{"formula": "Al2InN4Sc", "sg": "R3m", "xc": "r²SCAN", "direction-averaged hole mass mh (harmonic mean) [m_0]": 0.709}